[CAM-B3LYP] InAl4AsPSb3 (Cm) (remark: doubtful: it includes the strain energy of another functional's geometry): energy relative to the composition-weighted average of InAl4As2Sb3 and InAl4P2Sb3 in their Cm forms = 1.221 meV per atom